the Bethe-Salpeter equation (on r2SCAN's bands, from HSE06's gap) gives LiInS2 (lithium indium sulfide) (Pna2_1) (gap: HSE06) an excitation energy of the lowest bright exciton (using the HSE06 band gap) of 3.15 eV.